Relaxed structures from a DFT study of Ce on Al's site in Al7BN8 (Cm)

They can include metastable forms and reference structures, such as a clean host or a free molecule. Learned potentials proposed many of the starting structures, and made any amorphous part.

A periodic cell (Al41B6CeN48, charge -1), relaxed in DD-RSH-CAM:
96
Lattice="9.7657 0 0.0055 4.8829 -9.1373 0.0027 -0.0177 0 -10.5579" pbc="T T T"
Al 9.761 -6.049 -10.549
N 8.043 -3.073 -10.523
Al 9.903 -3.047 -10.543
Al 2.551 -1.653 -9.765
N 5.598 -1.59 -9.67
N 10.419 -1.474 -9.663
N 5.185 -7.639 -9.624
N 10.304 -7.623 -9.629
Al 12.255 -7.596 -9.643
Al 2.495 -4.606 -9.643
N 5.51 -4.572 -9.639
Al 7.45 -4.61 -9.567
N 10.399 -4.563 -9.627
Al 7.433 -1.586 -9.629
Ce 7.408 -7.662 -9.54
N 3.196 -1.855 -8.096
Al 4.977 -4.562 -7.862
Al 9.8 -4.557 -7.862
Al 4.979 -1.582 -7.92
Al 9.928 -1.506 -7.854
Al 4.831 -7.558 -7.812
Al 9.869 -7.604 -7.782
N 12.722 -7.492 -7.76
N 3.047 -4.809 -7.792
N 8.002 -1.552 -7.804
N 7.92 -4.218 -7.693
N 7.996 -7.861 -7.417
Al 7.468 -5.98 -7.081
N 5.583 -6.088 -7.021
N 10.603 -6.068 -6.985
B 12.22 -6.097 -7.002
Al 2.527 -3.145 -7.045
N 5.752 -3.031 -6.998
B 7.369 -2.997 -6.952
N 10.453 -3.042 -6.997
N 5.531 -0.051 -7.003
Al 7.362 -0.011 -6.968
N 5.731 -9.057 -6.946
B 7.236 -8.806 -6.645
N 12.774 -6.099 -5.4
N 7.879 -2.981 -5.369
Al 9.75 -9.135 -5.289
Al 4.91 -6.075 -5.296
Al 9.881 -6.072 -5.256
N 8.01 -6.042 -5.272
N 3.137 -3.054 -5.298
Al 5.012 -3.025 -5.281
Al 9.769 -3.038 -5.293
N 2.94 -0.005 -5.289
Al 4.977 -9.124 -5.209
N 12.885 -9.123 -5.236
N 5.502 -7.569 -4.352
N 10.374 -7.629 -4.375
Al 12.258 -7.628 -4.369
N 5.502 -4.572 -4.382
Al 2.508 -4.546 -4.405
Al 7.378 -4.549 -4.408
N 10.396 -4.532 -4.368
Al 2.471 -1.602 -4.38
N 5.487 -1.486 -4.364
N 10.367 -1.544 -4.354
Al 7.381 -7.516 -4.342
Al 7.37 -1.471 -4.344
Al 4.968 -7.616 -2.579
Al 9.847 -7.603 -2.589
N 7.936 -7.504 -2.551
N 7.921 -4.662 -2.598
Al 4.965 -4.554 -2.608
Al 9.837 -4.583 -2.599
N 3.048 -4.47 -2.574
N 3.043 -1.711 -2.582
Al 4.958 -1.552 -2.593
Al 9.854 -1.524 -2.573
N 12.82 -7.746 -2.53
N 7.939 -1.393 -2.51
B 7.369 -6.025 -1.773
B 2.488 -3.113 -1.763
Al 2.534 -0.058 -1.788
N 5.744 -0.006 -1.791
N 5.569 -9.134 -1.714
N 5.694 -6.079 -1.748
N 10.433 -6.092 -1.732
Al 12.261 -6.097 -1.731
N 5.567 -3.054 -1.734
Al 7.406 -3.06 -1.687
N 10.601 -3.063 -1.75
B 7.347 -0.022 -1.749
N 7.916 -5.958 -0.357
N 3.018 -3.151 -0.248
N 7.828 -0.02 -0.159
N 3.304 -0.223 -0.14
Al 4.932 -6.059 -0.003
N 12.838 -6.093 0.001
Al 4.928 -3.068 -0.006
Al 5.146 -0.073 -0.024
Al 9.7 -0.027 -0.026

A periodic cell (Al41B6CeN48, charge -1, net moment 2 μB), relaxed in DD-RSH-CAM with forces of up to 0.38 eV/Å left:
96
Lattice="9.7657 0 0.0055 4.8829 -9.1373 0.0027 -0.0177 0 -10.5579" pbc="T T T"
N 8.046 -3.03 -10.539
Al 9.906 -3.044 -10.547
Al 2.559 -1.658 -9.783
Al 2.485 -4.612 -9.651
N 5.61 -1.597 -9.665
N 10.427 -1.474 -9.668
N 5.091 -7.638 -9.626
N 10.325 -7.623 -9.625
Al 12.291 -7.599 -9.649
N 5.505 -4.563 -9.646
N 10.39 -4.567 -9.627
Al 7.421 -4.541 -9.638
Al 7.437 -1.56 -9.637
Ce 7.393 -7.716 -9.547
N 3.197 -1.853 -8.103
Al 4.966 -4.572 -7.87
Al 9.817 -4.559 -7.865
Al 4.984 -1.594 -7.925
Al 9.944 -1.502 -7.861
Al 4.82 -7.559 -7.816
Al 9.891 -7.617 -7.776
N 3.041 -4.814 -7.798
N 8.011 -1.574 -7.812
N 12.709 -7.499 -7.745
N 7.919 -4.302 -7.736
N 8.029 -7.797 -7.339
Al 2.528 -3.145 -7.053
N 5.577 -6.089 -7.013
N 10.599 -6.067 -6.983
B 12.217 -6.102 -7
Al 7.443 -6.004 -6.976
N 5.759 -3.056 -7.008
B 7.367 -3.041 -6.974
N 10.452 -3.043 -7.002
N 5.531 -0.071 -7
Al 7.362 -0.03 -6.97
N 5.753 -9.044 -6.945
B 7.252 -8.766 -6.609
N 12.768 -6.099 -5.396
N 7.879 -3.003 -5.393
Al 4.898 -6.076 -5.287
N 3.139 -3.058 -5.31
Al 5.013 -3.028 -5.286
Al 9.77 -3.042 -5.298
N 2.94 -0.001 -5.261
Al 4.867 0.001 -5.289
Al 4.984 -9.121 -5.209
N 12.892 -9.125 -5.243
Al 9.882 -6.075 -5.249
N 8.008 -6.029 -5.212
N 10.376 -7.632 -4.376
Al 12.259 -7.632 -4.369
N 5.496 -4.571 -4.378
Al 2.506 -4.543 -4.407
Al 7.37 -4.536 -4.381
N 10.395 -4.532 -4.369
Al 2.468 -1.612 -4.385
N 5.492 -1.492 -4.368
Al 7.374 -1.477 -4.363
N 10.364 -1.547 -4.364
N 5.506 -7.566 -4.346
Al 7.385 -7.513 -4.297
Al 4.975 -7.611 -2.57
Al 9.848 -7.607 -2.587
N 7.918 -4.638 -2.587
Al 9.834 -4.577 -2.597
N 3.044 -4.467 -2.58
Al 4.958 -4.546 -2.601
N 3.037 -1.722 -2.601
Al 4.951 -1.546 -2.593
Al 9.858 -1.52 -2.58
N 12.826 -7.74 -2.535
N 7.94 -7.5 -2.514
N 7.943 -1.387 -2.532
B 2.485 -3.115 -1.767
N 10.599 -3.06 -1.753
Al 2.543 -0.074 -1.776
N 5.753 -0.005 -1.803
B 7.349 -0.017 -1.761
N 5.575 -9.135 -1.717
N 5.694 -6.066 -1.737
N 10.43 -6.091 -1.742
Al 12.254 -6.094 -1.741
B 7.372 -5.986 -1.742
N 5.566 -3.046 -1.734
Al 7.405 -3.031 -1.699
N 7.929 -5.889 -0.336
N 3.007 -3.167 -0.25
N 3.343 -0.292 -0.174
N 7.828 -0.022 -0.178
Al 4.913 -6.06 0
Al 9.782 -6.057 -0.002
N 12.82 -6.084 -0.013
Al 4.911 -3.055 -0.012
Al 5.155 -0.078 -0.028
Al 9.698 -0.026 -0.032

A periodic cell (Al41B6CeN48, charge -3), relaxed in DD-RSH-CAM with forces of up to 0.43 eV/Å left:
96
Lattice="9.7657 0 0.0055 4.8829 -9.1373 0.0027 -0.0177 0 -10.5579" pbc="T T T"
Al 4.896 -6.116 -10.549
N 12.799 -6.097 -10.549
N 8.058 -3.04 -10.548
Al 2.568 -1.667 -9.751
N 5.522 -4.603 -9.656
N 5.616 -1.609 -9.66
N 10.435 -1.474 -9.664
N 5.162 -7.663 -9.584
Ce 7.446 -7.67 -9.561
N 10.321 -7.622 -9.637
Al 12.261 -7.6 -9.631
Al 2.498 -4.611 -9.639
Al 7.465 -4.605 -9.631
N 10.405 -4.56 -9.64
Al 7.446 -1.567 -9.641
N 3.186 -1.858 -8.075
Al 4.995 -4.565 -7.872
Al 9.765 -4.595 -7.89
Al 4.967 -1.573 -7.923
Al 9.926 -1.514 -7.858
Al 4.844 -7.575 -7.791
Al 9.81 -7.574 -7.794
N 3.062 -4.811 -7.791
N 8.003 -1.516 -7.833
N 12.729 -7.485 -7.741
N 7.889 -4.196 -7.738
N 7.962 -7.886 -7.342
Al 7.492 -5.99 -7.099
N 5.596 -6.087 -7.019
N 10.625 -6.075 -6.984
B 12.231 -6.106 -6.999
Al 2.519 -3.156 -7.036
N 10.442 -3.064 -7.015
N 5.733 -3.021 -7.011
B 7.368 -2.969 -6.989
N 5.515 -0.037 -7.01
Al 7.349 0.001 -6.97
N 5.713 -9.081 -6.912
B 7.216 -8.82 -6.59
N 7.868 -2.934 -5.489
N 12.806 -6.107 -5.402
Al 9.732 -9.136 -5.29
Al 4.936 -6.076 -5.291
Al 9.895 -6.064 -5.259
N 8.02 -6.009 -5.268
Al 9.759 -3.063 -5.299
N 3.144 -3.046 -5.291
Al 5.014 -3.02 -5.282
N 12.87 -9.12 -5.235
Al 0.079 -0.003 -5.194
N 2.925 -0.021 -5.238
Al 7.414 -4.461 -4.454
N 10.367 -7.63 -4.386
Al 12.246 -7.621 -4.374
Al 2.559 -4.555 -4.403
N 5.529 -4.567 -4.384
N 10.479 -4.545 -4.413
N 10.347 -1.57 -4.356
N 5.483 -1.486 -4.357
N 5.496 -7.578 -4.346
Al 7.379 -7.496 -4.326
Al 2.459 -1.613 -4.329
Al 7.371 -1.486 -4.342
N 8.156 -4.068 -2.885
Al 4.905 -7.667 -2.58
N 7.945 -7.577 -2.572
Al 9.831 -7.59 -2.593
Al 5.029 -4.587 -2.59
N 3.094 -4.473 -2.573
Al 9.874 -4.505 -2.645
Al 9.797 -1.581 -2.585
Al 4.934 -1.539 -2.575
N 12.777 -7.716 -2.544
N 3.034 -1.707 -2.542
N 7.892 -1.272 -2.504
N 10.614 -9.121 -1.788
B 12.214 -9.12 -1.772
N 10.421 -6.059 -1.767
N 0.613 -0.063 -1.752
Al 7.352 -9.127 -1.681
N 5.619 -6.176 -1.727
Al 12.255 -6.071 -1.734
B 2.511 -3.073 -1.749
N 5.577 -3.051 -1.728
Al 7.42 -2.951 -1.724
N 10.669 -3.05 -1.734
B 7.143 -6.757 -1.359
N 7.941 -5.929 -0.402
N 3.044 -3.166 -0.221
N 7.825 -0.003 -0.153
N 3.354 -0.285 -0.109
Al 9.768 -6.041 -0.016
Al 4.941 -3.083 -0.004
Al 9.938 -3.044 0.001
Al 5.166 -0.084 -0.018
Al 9.707 -0.018 -0.033

A periodic cell (Al41B6CeN48, charge -3), relaxed in DD-RSH-CAM:
96
Lattice="9.7657 0 0.0055 4.8829 -9.1373 0.0027 -0.0177 0 -10.5579" pbc="T T T"
Al 4.885 -6.105 -10.542
Al 9.732 -6.06 -10.546
N 8.056 -3.042 -10.544
Al 2.568 -1.671 -9.77
N 5.516 -4.596 -9.657
N 5.613 -1.606 -9.661
N 10.435 -1.479 -9.669
N 5.076 -7.665 -9.6
N 10.341 -7.635 -9.629
Al 12.288 -7.605 -9.633
Al 2.494 -4.615 -9.641
Al 7.458 -4.609 -9.629
N 10.408 -4.561 -9.644
Al 7.442 -1.566 -9.641
Ce 7.411 -7.708 -9.5
N 3.183 -1.852 -8.087
Al 5.002 -4.564 -7.871
Al 9.746 -4.618 -7.9
Al 4.966 -1.568 -7.924
Al 9.932 -1.516 -7.862
Al 4.833 -7.569 -7.796
Al 9.826 -7.554 -7.785
N 3.07 -4.811 -7.793
N 8.009 -1.504 -7.838
N 12.728 -7.48 -7.729
N 7.876 -4.182 -7.731
N 8.012 -7.874 -7.263
Al 7.514 -5.983 -7.079
Al 12.233 -9.132 -6.967
N 5.61 -6.091 -7.025
N 10.645 -6.067 -6.968
B 12.239 -6.102 -6.994
Al 2.517 -3.158 -7.049
N 10.438 -3.071 -7.022
N 5.729 -3.015 -7.009
B 7.358 -2.964 -6.983
N 5.521 -0.038 -7.008
N 5.732 -9.072 -6.92
B 7.233 -8.809 -6.56
N 7.866 -2.928 -5.486
N 12.816 -6.106 -5.394
Al 9.729 -9.129 -5.293
Al 4.943 -6.074 -5.296
Al 9.896 -6.062 -5.254
N 3.143 -3.051 -5.302
Al 9.758 -3.064 -5.308
Al 5.012 -3.016 -5.285
N 12.875 -9.114 -5.234
N 8.021 -6 -5.238
Al 0.084 0 -5.203
N 2.921 -0.028 -5.204
N 10.36 -7.628 -4.374
Al 12.245 -7.619 -4.372
Al 2.558 -4.557 -4.408
N 5.527 -4.563 -4.384
N 10.478 -4.54 -4.407
Al 7.411 -4.45 -4.448
N 10.343 -1.569 -4.358
N 5.487 -1.483 -4.361
N 5.5 -7.577 -4.346
Al 7.38 -7.494 -4.316
Al 2.452 -1.63 -4.344
Al 7.373 -1.479 -4.346
N 8.149 -4.078 -2.873
Al 4.907 -7.67 -2.585
Al 9.826 -7.587 -2.58
Al 5.022 -4.582 -2.593
N 3.093 -4.483 -2.577
Al 9.871 -4.506 -2.64
N 3.043 -1.737 -2.569
Al 9.8 -1.576 -2.584
Al 4.947 -1.544 -2.581
N 12.782 -7.715 -2.541
N 7.914 -7.57 -2.532
N 7.898 -1.272 -2.507
N 10.612 -9.122 -1.794
B 12.213 -9.124 -1.773
N 10.408 -6.059 -1.755
B 2.512 -3.091 -1.752
N 5.641 -6.178 -1.729
Al 12.24 -6.074 -1.734
N 5.579 -3.053 -1.729
N 10.67 -3.047 -1.736
Al 7.423 -2.95 -1.718
N 0.639 -0.053 -1.746
Al 2.495 -0.081 -1.731
B 7.163 -6.623 -1.462
N 7.918 -5.929 -0.413
N 3.043 -3.176 -0.231
N 3.354 -0.317 -0.162
N 7.821 -0.013 -0.168
N 12.813 -6.092 -0.003
Al 4.938 -3.077 -0.005
Al 9.935 -3.05 0.002
Al 5.156 -0.079 -0.021
Al 9.696 -0.031 -0.034

A periodic cell (Al41B6CeN48, charge -2, net moment 3 μB), relaxed in DD-RSH-CAM with forces of up to 0.21 eV/Å left:
96
Lattice="9.7657 0 0.0055 4.8829 -9.1373 0.0027 -0.0177 0 -10.5579" pbc="T T T"
Al 4.876 -6.109 -10.541
Al 2.569 -1.676 -9.768
Al 2.484 -4.615 -9.65
N 5.51 -4.596 -9.66
Al 7.424 -4.554 -9.691
N 5.613 -1.606 -9.666
N 10.438 -1.472 -9.669
N 5.078 -7.66 -9.587
N 10.318 -7.622 -9.628
Al 12.28 -7.603 -9.638
N 10.387 -4.571 -9.641
Al 7.44 -1.556 -9.649
Ce 7.421 -7.715 -9.512
N 3.188 -1.831 -8.081
Al 4.979 -4.574 -7.878
Al 9.808 -4.567 -7.881
Al 4.978 -1.588 -7.929
Al 9.946 -1.502 -7.865
Al 4.814 -7.566 -7.792
Al 9.869 -7.607 -7.773
N 3.049 -4.811 -7.801
N 7.912 -4.308 -7.779
N 8.011 -1.558 -7.837
N 12.704 -7.494 -7.734
N 8.022 -7.787 -7.261
N 5.58 -6.088 -7.008
N 10.603 -6.068 -6.985
B 12.217 -6.106 -6.995
Al 7.447 -5.993 -6.96
Al 2.529 -3.143 -7.048
N 5.751 -3.05 -7.029
B 7.375 -3.013 -7.01
N 10.451 -3.048 -7.015
N 5.525 -0.067 -7
Al 7.357 -0.028 -6.97
N 5.751 -9.049 -6.927
B 7.246 -8.767 -6.564
N 7.873 -2.963 -5.507
N 12.79 -6.109 -5.405
Al 4.915 -6.076 -5.279
Al 9.763 -3.062 -5.301
N 3.155 -3.049 -5.309
Al 5.025 -3.026 -5.292
Al 4.855 -0.004 -5.285
Al 4.976 -9.134 -5.201
N 12.884 -9.124 -5.243
Al 9.891 -6.064 -5.246
N 8.013 -6.001 -5.189
N 2.929 -0.009 -5.219
N 10.358 -7.633 -4.378
Al 12.243 -7.629 -4.376
Al 2.556 -4.551 -4.41
N 5.521 -4.569 -4.379
N 10.477 -4.538 -4.413
Al 7.405 -4.449 -4.42
Al 2.46 -1.623 -4.355
N 10.349 -1.566 -4.363
N 5.5 -1.495 -4.369
Al 7.386 -1.492 -4.357
N 5.494 -7.575 -4.339
Al 7.37 -7.494 -4.281
N 8.147 -4.075 -2.857
Al 4.907 -7.668 -2.578
Al 9.829 -7.59 -2.583
Al 5.023 -4.576 -2.588
N 3.092 -4.476 -2.576
Al 9.873 -4.495 -2.649
N 3.048 -1.728 -2.578
Al 9.806 -1.568 -2.587
Al 4.95 -1.544 -2.59
N 12.783 -7.712 -2.545
N 7.916 -7.564 -2.503
N 7.903 -1.264 -2.515
N 10.612 -9.121 -1.795
B 12.214 -9.117 -1.776
N 10.412 -6.054 -1.774
B 2.511 -3.096 -1.759
N 5.65 -6.173 -1.716
Al 12.244 -6.072 -1.745
N 5.578 -3.047 -1.727
N 10.671 -3.044 -1.739
Al 7.42 -2.926 -1.728
Al 2.494 -0.088 -1.731
N 0.64 -0.049 -1.741
B 7.16 -6.617 -1.435
N 7.93 -5.927 -0.363
N 3.036 -3.177 -0.231
N 3.349 -0.318 -0.159
N 7.817 -0.006 -0.168
Al 9.776 -6.056 -0.029
N 12.803 -6.091 -0.007
Al 4.929 -3.073 -0.011
N 8.076 -3.02 0.002
Al 9.939 -3.043 -0.003
Al 5.154 -0.08 -0.025
Al 9.697 -0.023 -0.032
